Simulation summary

Q: What does SevenNet-l3i5 (machine-learned potential) give for ScBi2AlO6 (R3)?
A: The G_H is 55.22 GPa, the Young's modulus E in the Hill approximation is 141.5 GPa, the single-crystal elastic constant C11 is 220.6 GPa, the single-crystal elastic constant C12 is 106.8 GPa, the single-crystal elastic constant C13 is 47.88 GPa and the single-crystal elastic constant C33 is 156.8 GPa.

Q: What does SevenNet-l3i5 (machine-learned potential) give for tetragonal ScVSi2S2 (P4mm)?
A: The G_H is 42.65 GPa, the Young's modulus E in the Hill approximation is 111.1 GPa, the single-crystal elastic constant C11 is 169.1 GPa, the single-crystal elastic constant C12 is 62.10 GPa, the single-crystal elastic constant C13 is 71.24 GPa and the single-crystal elastic constant C33 is 111.2 GPa.

Q: What does MACE-MPA-0 (machine-learned potential) give for rhombohedral Sn4ZrGe5 (R3m)?
A: The G_H is 8.65 GPa, the Young's modulus E in the Hill approximation is 24.50 GPa, the single-crystal elastic constant C11 is 64.92 GPa, the single-crystal elastic constant C12 is 36.65 GPa, the single-crystal elastic constant C13 is 37.98 GPa and the single-crystal elastic constant C33 is 85.86 GPa.

Q: What does r²SCAN give for orthorhombic ordered Zn0.75Cd0.25S0.75Se0.25 (Amm2)?
A: The G_H is 27.27 GPa, the Young's modulus E in the Hill approximation is 72.23 GPa, the polycrystalline Poisson's ratio ν (Hill average) is 0.325, the longitudinal sound velocity v_l (polycrystalline) is 4.767 km/s and the isotropic aggregate V_S is 2.430 km/s.

Task: estimate the GGA-PBEsol result for rhombohedral PbSnS2 (R-3m).
Answer: G_H 33.62 GPa, Young's modulus E in the Hill approximation 85.01 GPa, single-crystal elastic constant C11 102.5 GPa, single-crystal elastic constant C12 30.43 GPa, single-crystal elastic constant C13 47.02 GPa and single-crystal elastic constant C33 87.35 GPa

Q: What does PET-OMat-S (machine-learned potential) give for L12 PtPd3 (Pm-3m)?
A: The G_H is 44.74 GPa, the Young's modulus E in the Hill approximation is 124.0 GPa, the single-crystal elastic constant C11 is 212.5 GPa, the single-crystal elastic constant C12 is 165.6 GPa, the single-crystal elastic constant C44 is 68.85 GPa and the polycrystalline Poisson's ratio ν (Hill average) is 0.386.

Task: estimate the SevenNet-l3i5+D3(BJ) (machine-learned potential) result for rhombohedral ScCdInO4 (R3m).
Answer: G_H 35.41 GPa, Young's modulus E in the Hill approximation 97.84 GPa, single-crystal elastic constant C11 198.3 GPa, single-crystal elastic constant C12 127.0 GPa, single-crystal elastic constant C13 91.74 GPa and single-crystal elastic constant C33 221.6 GPa

Task: estimate the MACE-MPA-0 (machine-learned potential) result for Sr2NbSnO6 (P4/m).
Answer: G_H 70.23 GPa, Young's modulus E in the Hill approximation 177.4 GPa, single-crystal elastic constant C11 198.6 GPa, single-crystal elastic constant C12 81.53 GPa, single-crystal elastic constant C13 78.61 GPa and single-crystal elastic constant C33 254.6 GPa